DFT results

crystal; symmetry; theory; remark; result
La2PdMgSb2O2; P-4m2, no. 115; MACE-MPA-0 (machine-learned potential); -; "shear modulus (VRH average) 29.74 GPa; VRH Young's modulus 79.05 GPa; elastic stiffness c11 112.0 GPa; elastic stiffness c12 63.73 GPa; elastic stiffness c13 60.17 GPa; elastic stiffness c33 102.1 GPa"
Pt6CdAl; P4/mmm; PET-OMat-S (machine-learned potential); -; "shear modulus (VRH average) 52.43 GPa; VRH Young's modulus 144.2 GPa; elastic stiffness c11 227.9 GPa; elastic stiffness c12 176.1 GPa; elastic stiffness c13 171.1 GPa; elastic stiffness c33 245.6 GPa"
Pd3PtTe6; R3m, no. 160; MACE-MPA-0 (machine-learned potential); -; "shear modulus (VRH average) 14.83 GPa; VRH Young's modulus 39.74 GPa; elastic stiffness c11 82.34 GPa; elastic stiffness c12 48.90 GPa; elastic stiffness c13 26.31 GPa; elastic stiffness c33 41.58 GPa"
CuAgAs2N4; I-4; MACE-MPA-0 (machine-learned potential); -; "shear modulus (VRH average) 31.64 GPa; VRH Young's modulus 86.62 GPa; elastic stiffness c11 156.6 GPa; elastic stiffness c12 110.2 GPa; elastic stiffness c13 88.25 GPa; elastic stiffness c33 124.0 GPa"
Co3Pd; Imm2; EAM (force field); -; "shear modulus (VRH average) 56.33 GPa; VRH Young's modulus 152.9 GPa; Hill-averaged Poisson ratio 0.357; vL (polycrystal) 5.120 km s⁻¹; S-wave velocity of the polycrystalline material 2.416 km s⁻¹; Debye temperature from elastic constants 351.8 K"
PbZn3Se3Te; Imm2; PET-OMAD-S (machine-learned potential); -; "shear modulus (VRH average) 13.87 GPa; VRH Young's modulus 36.98 GPa; Hill-averaged Poisson ratio 0.333; vL (polycrystal) 3.007 km s⁻¹; S-wave velocity of the polycrystalline material 1.505 km s⁻¹; Debye temperature from elastic constants 169.6 K"
LaZrNbO6; P-31c; SevenNet-l3i5 (machine-learned potential); -; "shear modulus (VRH average) 52.75 GPa; VRH Young's modulus 139.0 GPa; elastic stiffness c11 246.7 GPa; elastic stiffness c12 125.8 GPa; elastic stiffness c13 87.28 GPa; elastic stiffness c33 131.9 GPa"
Nb3CrN3; Immm, no. 71; SevenNet-l3i5 (machine-learned potential); -; "shear modulus (VRH average) 101.0 GPa; VRH Young's modulus 267.6 GPa; Hill-averaged Poisson ratio 0.324; vL (polycrystal) 7.081 km s⁻¹; S-wave velocity of the polycrystalline material 3.611 km s⁻¹; Debye temperature from elastic constants 535.0 K"
Fe2SnSi; P4/mmm; MACE-MPA-0 (machine-learned potential); -; "shear modulus (VRH average) 57.63 GPa; VRH Young's modulus 148.5 GPa; elastic stiffness c11 221.4 GPa; elastic stiffness c12 97.72 GPa; elastic stiffness c13 84.33 GPa; elastic stiffness c33 126.9 GPa"
Mg2Cu2PAs; P-6m2, no. 187; PET-MAD-S 1.6 (machine-learned potential); -; "shear modulus (VRH average) 17.71 GPa; VRH Young's modulus 49.52 GPa; elastic stiffness c11 166.0 GPa; elastic stiffness c12 115.1 GPa; elastic stiffness c13 32.71 GPa; elastic stiffness c33 100.3 GPa"
InGaAlP3; I4mm, no. 107; PET-MAD-S 1.6 (machine-learned potential); -; "shear modulus (VRH average) 45.58 GPa; VRH Young's modulus 115.2 GPa; elastic stiffness c11 165.6 GPa; elastic stiffness c12 70.86 GPa; elastic stiffness c13 36.31 GPa; elastic stiffness c33 129.1 GPa"
FePtPdMn; I-4m2, no. 119; SevenNet-l3i5 (machine-learned potential); not the ground state; "shear modulus (VRH average) 66.88 GPa; VRH Young's modulus 180.6 GPa; elastic stiffness c11 249.1 GPa; elastic stiffness c12 166.6 GPa; elastic stiffness c13 175.9 GPa; elastic stiffness c33 284.4 GPa"